compound; space group; system; theory; remark; result
amorphous phase of HfSiO4; -; reaction Si-O + H2S → Si-SH + H-O of one molecule with one Si-O bond, at a 1.66 Å scissile bond chosen as representative, where the attacked silicon has 4 O ligands and the leaving oxygen binds 1 Si and 2 Hf at 100° and 101° to the bond; rev-vdW-DF2 on r2SCAN+rVV10 geometries; "not checked against measurements; a learned potential made the glass; the search is unsure in glasses with a metal"; energy of the molecule beside the bond before it reacts (relative to the free gas and the empty glass) 0.14 eV
amorphous In-Ga mixed oxide with a molar In-to-Ga ratio of 2:1; -; "In atom (with a share of the trapped electrons; neighbours O at 2.08, 2.25, 2.28, 2.28 and 2.29 Å; nearest metal In at 3.01 Å; 2.08 Å from the defect) at an O vacancy (charge 0; the missing O was bonded to 3 In and 1 Ga; nearest metals In at 2.0 Å, In at 2.1 Å, In at 2.1 Å, Ga at 2.3 Å and Ga at 4.0 Å)"; LAK ΔSCF on r2SCAN geometries; "not checked against measurements; a learned potential made the glass; it may ionize in a larger cell"; core-level In 3d binding-energy shift (relative to its element's mean in the defect-free film) -0.53 eV
gaseous AlC12H25N2 in the saturated vapor over solid Al2(C8H15N2)2(Et)4 (C8H15N2 has SMILES CCC(C)N=C1CCC[N-]1); -; crystal of discrete molecules packed in P21/c, 2 f.u. in the primitive cell; PBE0-D4//rev-vdW-DF2; "the same calculation in rev-vdW-DF2 missed its lab check on differences between like compounds; melting and decomposition are ignored; this method overstates metal-organics' vapor pressures, on average over tenfold"; mole fraction (at the temperature where the vapor pressure is 1 Torr) 0.99
amorphous oxide with a metal composition of In:Ga:Zn = 1:1:2; -; "O atom (bonded to 1 In, 1 Ga and 1 Zn; to 1 In, 1 Ga and 2 Zn without the defect; 2.11 Å from the defect) at an O vacancy (charge +2; the missing O was bonded to 1 In and 2 Zn; nearest metals Zn at 2.0 Å, Zn at 2.4 Å, In at 2.7 Å, Ga at 3.1 Å and Ga at 3.5 Å)"; LAK on r2SCAN geometries; "such values missed their lab check; a learned potential made the glass"; quadrupole coupling C_Q of ¹⁷O -3.62 MHz
cyclo[C(CH3)(SiH3)CHCHCHCH](ads) → MeCp(ads) + SiH3(ads) on HfSi(210) with Si termination (b < c < a setting); -; -; RPBE//rev-vdW-DF2; -; "activation barrier from the adsorbed reactant 0.36 eV; energy of the transition state relative to the gas-phase reactant -0.20 eV"
MgO; Fm-3m; Sc on Mg's site, charge 0, spin 1/2, about D4h symmetry, nucleus: O with 5 Mg at 2.08 to 2.13 Å and 1 Sc at 2.14 Å, 2.14 Å from the atom with the most spin, mean of 2 alike; DD-PBE0 on HSE06 geometries; -; "isotropic ¹⁷O hyperfine coupling a 1.77 MHz; axial ¹⁷O hyperfine coupling b (A∥ = a + 2b) -0.52 MHz; quadrupole coupling eQVzz/h of ¹⁷O 0.94 MHz; net spin on the atom (in its Voronoi cell) 0.002 electrons"
reaction HCl + Si(OH)3(OGeF3) → Si(OH)4 + GeF3Cl in aqueous solution; -; undissociated species, c = 1 mol/L, pure H2O as implicit solvent only; ωB97M-V/C-PCM//B3LYP-D4; checked against only a few measurements; Gibbs energy of reaction at 25 °C -14.0 kJ/mol
excess Be atom in non-crystalline TiSi; -; starting positions at the largest voids, after relaxation, mean over sites; PBEsol on r2SCAN geometries; "not checked against measurements; a learned potential made the glass"; solution energy (against bulk Be) 0.02 eV
self-trapped holes (a peroxide at charge +2) in amorphous InGaZnO4 (cooled at 270 K/ps); -; mean across valence-band-edge sites; r2SCAN meta-GGA; "a learned potential made the glass; not checked against measurements, and a related check on crystals missed"; transition level above valence band (+2/0) -0.11 eV
Si–N bond rupture upon HCl attack on the silicon nitride model compound Si(NH2)2F-NHSiH3 in aqueous media; -; 3 extra explicit H2O, [preassociated etchant] = 1 M, associative mechanism; DLPNO-CCSD(T)/CBS//B3LYP-D4 plus ωB97M-V/SMD solvation; "this method missed its lab check; the change with temperature is unreliable; probably overstates the barrier, as another protonated group would leave first; another of the molecules may react from a side branch more easily; ωB97M-V's Si-N barriers are far below those from measured etch rates"; log10 of the Eyring rate per bond in s⁻¹ (80 °C, 1 mol/L of preassociated etchant) 1.1
(111)-oriented TiN with one NH on every N site of the next growth layer; -; "N atom (in C7H13N2Ti; bonded to 2 C and Ti; accepting an H bond from N) of the adsorbed product of the step N-Ti(C5H5)(NMe2)2* + NH3 → N-Ti(C5H5)(NH2)(NMe2)* + HNMe2 (earlier: TiCp(NMe2)3 binds at N-H and loses NMe2 as HNMe2), adsorption density 1.08 nm⁻²"; r2SCAN+rVV10; "an idealized termination; the product may have lower forms"; "bond length N-C 1.45 Å; bond length N-Ti 2.00 Å; hydrogen-bond length from H to its acceptor (accepted from N) 1.80 Å; height above the adsorbate-free surface's top heavy atom 2.6 Å"
polar orthorhombic (Pca21) HfO2 with Ca on 6.25% of the cation sites and Ta on 12.5% of the cation sites; -; stress-free, one quasi-random Hf26Ta4Ca2O64 cell, lowest unconstrained path found for polarization reversal in 32 formula units; r2SCAN+rVV10; -; "volume per cation site (at the transition state) 33.45 Å³; calculated band gap (at the transition state) 4.20 eV"
anatase TiO2 with 1 Er for Ti and 1 interstitial H in 16 formula units; -; lowest arrangement found, stress-free, space group Pm, the ideal anatase cell's axes a ≤ b, single domain at 0 K and fixed strain; r2SCAN+rVV10 with PBEsol's Born charges and ε∞; this method missed its lab check; "permittivity between fields of ±1 MV/cm (along a) 53.8; polarization induced by 1 MV/cm (along a) 4.68 μC/cm²; energy density stored at 1 MV/cm (along a) 2.32 J/cm³"
the aqueous cleavage of the Al-N bond of Al(OH)2(H2O)-NHAl(OH)2(H2O) (a cluster model of AlN) by water; -; 3 further explicit waters, in pure water, hydrolysis; r2SCAN-D4/SMD//B3LYP-D4; "this method missed its lab check; the change with temperature is unreliable; the metal has fewer neighbors than in many solids, so may react far more easily than its film; the metal may hold too few waters; ωB97M-V's barriers on metals are below measured ones; forms with a further bridge, which can be much lower, were left out"; "log10 of the Eyring rate per bond in s⁻¹ (80 °C, in pure water) 5.1; log10 of the Eyring rate per bond in s⁻¹ (160 °C, in pure water) 5.8"
aqueous [La(C4H3O6)(H2O)6] complex; -; "tricapped trigonal prismatic, singlet, ligand bound by 1 alcohol O, 1 alcohol OH and 1 carboxyl O, protonated at coordinated alcohol O; ligand, in any protonation state: L-tartrate"; B3LYP-D4/C-PCM with no outer waters; -; "bond length from La to the ligand's alcohol O 2.396 Å; bond length from La to the ligand's carboxyl O 2.633 Å; bond length from La to the ligand's alcohol OH 2.744 Å; shortest bond length from La to water 2.657 Å; longest bond length from La to water 2.719 Å"
amorphous Al2O3 on β-Ga2O3(-201); -; "Al atom (bonded to 4 O at 1.75 to 1.87 Å; 2.4 Å from the defect's centre; 0.1 Å into the amorphous Al2O3 from the interface) at an O vacancy with added H (charge +3; 1.6 Å into the amorphous Al2O3 from the interface) in a stack"; HSE06 hybrid DFT; "one small model of the interface; the glass has partly ordered; includes a wider rearrangement of the stack; atoms move off their sites; the passivant doesn't stay bonded at the defect"; intrinsic-atomic-orbital (IAO) charge of Al (ground state) 1.36 e
ZrB2; P6/mmm; Cd on Zr's site; optB86b-vdW on r2SCAN geometries; "not checked against measurements; may not be converged with the cell's size"; solution energy (against bulk Cd and bulk Zr) 5.58 eV
F-for-O substitution in amorphous Ga-Zn oxide with 1 Ga to every 1 Zn; -; at an O site with original Ga–O bond lengths of 1.85, 1.86 and 1.87 Å, EF at the CBM, referenced to ½F2 and ½O2; r2SCAN meta-GGA; "a learned potential made the glass; not checked against measurements; one site in one model"; formation energy (charge +1) -0.16 eV
bare Ag(111) surface; -; ordered monolayer of the phosphonic acid C12H24F3O3P (R-PO(OH)2 → RPO3H* + ½ H2, R = 12,12,12-trifluorododecyl), surface density 3.97 molecules per nm², 2 in each cell; rev-vdW-DF2; this kind of calculation missed its lab check; monolayer thickness (from the uncoated surface's top atom to the molecules', not counting H) 15.3 Å
α-quartz SiO2(10-10) (7.6 vicinal silanols nm⁻²); -; "band of the rock of CH3 bonded to Si (mixed with the antisymmetric Si-C stretch of CH3 bonded to Si; the 2nd highest in wavenumber of 3 such; 2 modes per cell) at the reacting site after the step O-H* + SiMe3(NMe2) → O-SiMe3* + HNMe2, in-plane cell area of 1.3 nm²"; r2SCAN+rVV10; "such values missed their lab check in r2SCAN+rVV10; the product may have lower forms"; "harmonic wavenumber of the band's lowest mode 767 cm-1; harmonic wavenumber of the band's highest mode 771 cm-1"
amorphous In-Zn mixed oxide with a molar In-to-Zn ratio of 1:2; -; Zn atom (bonded to 4 O at 1.88 to 2.11 Å), melt-quench model no. 3, without defects; r2SCAN meta-GGA; "such values missed their lab check; a learned potential made the glass"; "quadrupole coupling C_Q of ⁶⁷Zn -26.3 MHz; field-gradient asymmetry η 0.87"
rutile GeO2; P4_2/mnm; Mn_Ge defect, atoms exchanged with reservoirs of the pure elements; r2SCAN with HSE06 band edges; not checked against measurements; "formation energy with Fermi level in mid gap -0.70 eV; most stable charge with Fermi level in mid gap 0.00 e"
dissociation step *HCOOH → *HCO + *OH on Cl/Rh(211) with 5.6 Cl atoms per nm² already on the surface; -; in-plane cell area 1.07 nm²; harmonic transition-state theory on rev-vdW-DF2; "this method missed its lab check on clean surfaces' barriers; the barrier may be too high, as the path starts above the reactants' lowest state; the layer rearranges into a higher form than its reference, and a lower one may exist"; "log10 of the forward rate constant in s⁻¹ (200 °C) 2.0; log10 of the forward rate constant in s⁻¹ (300 °C) 3.8; log10 of the forward rate constant in s⁻¹ (400 °C) 5.0; log10 of the backward rate constant in s⁻¹ (300 °C, per site at unit coverages) 7.0; log10 of the reaction probability per collision from the gas (300 °C, if the layer doesn't block it) -8.2"
SrF2 (111) surface; -; reaction Sr(NMe2)2* → Sr vacancy + Sr(NMe2)2(g) at a top Sr atom (originally bonded to 7 F), surface area of 1.29 nm² per cell; rev-vdW-DF2//r2SCAN+rVV10; not checked against measurements; desorption energy of the etch product 5.13 eV
initially clean, unterminated 4H-SiC(11-20) after adsorbing 18.6 nm⁻² of F; -; reaction F(g) → F(surface), surface area of 1.07 nm² per cell; RPBE//r2SCAN+rVV10; "r2SCAN+rVV10 missed its lab check on metals; a rebuilt layer, which a real surface needn't reach"; mean reaction energy (from zero up to this coverage) -4.70 eV
V_O+H near the SiO2/Si0.75Ge0.25(001) interface, with the Si0.75Ge0.25 strained to Si; -; a-SiO2 side of interface 1, d = 0.4 Å; r2SCAN meta-GGA; "one site in one model; shallow levels aren't counted; its depth differs with its charge"; "stable charge with the Fermi level at the VBM of Si0.75Ge0.25 1 e; stable charge with the Fermi level at the CBM of Si0.75Ge0.25 0.00 e"
Ag adatom on bare GaAs(110); -; -; transition-state theory on HSE06//r2SCAN+rVV10 with r2SCAN+rVV10's prefactor; the same calculation in r2SCAN+rVV10 missed its lab check on barriers; "rate per path of hopping in the second easiest direction (25 °C) 0.63 s⁻¹; rate per path of hopping in the second easiest direction (100 °C) 190 s⁻¹; rate per path of hopping in the second easiest direction (250 °C) 120000 s⁻¹; rate per path of hopping in the second easiest direction (400 °C) 4.6e+06 s⁻¹"
diffusion of the pair of substitutional P and a vacancy on Si sites along the (113) twin boundary in C54 TiSi2; -; axis convention a < b < c (shortest to longest); r2SCAN meta-GGA; not checked against measurements; "migration barrier (along [1-10]) 1.30 eV; migration barrier in the easiest direction minus the bulk's 0.68 eV; migration barrier in the easiest direction minus the bulk's, plus the segregation energy -1.08 eV"
ZrSiO4; I4_1/amd; H_i–H_i complex, charge -1, spin 1/2, about C1 symmetry, nucleus: Zr with 8 O at 2.19 to 2.33 Å and 1 H at 2.31 Å, with the most spin; r2SCAN on HSE06 geometries; this charge is never the stable one; net spin on the atom (in its Voronoi cell) 0.490 electrons
gaseous TeH(NEt2); -; name: (diethylamido)hydridotellurium; r2SCAN-D4//ωB97X-D3(BJ); "not checked against measurements; the ion is at best metastable"; adiabatic ionization energy 7.04 eV
amorphous oxide with a metal composition of In:Ga:Zn = 1:3:2; -; "Ga atom (with a share of the trapped electrons; neighbours O at 1.86, 1.87 and 1.89 Å; nearest metal In at 2.54 Å; 3.36 Å from the defect) at interstitial H (charge -1; as a hydroxyl; nearest metals Ga at 2.4 Å, Ga at 2.7 Å, Ga at 2.7 Å, In at 2.7 Å and In at 2.8 Å)"; LAK on r2SCAN geometries; "such values missed their lab check; a learned potential made the glass; metals trap two of the electrons, and in HSE06 such forms are almost never as stable as charge +1"; "quadrupole coupling C_Q of ⁷¹Ga -15.1 MHz; field-gradient asymmetry η 0.62"
Cl-covered Si0.5Ge0.5(100)(2×1) (two Cl per dimer, one on each atom); -; one impact of a neutral 25 eV Kr atom, normal incidence, impact parameter 0.53 Å to Cl (2.0 Å above the top) and 1.22 Å to Ge (at the top), slab at 0 K, depths below the host's highest atom, negative above it; r2SCAN molecular dynamics; one trajectory, not a mean; gain in potential energy (at 565 fs) 11.97 eV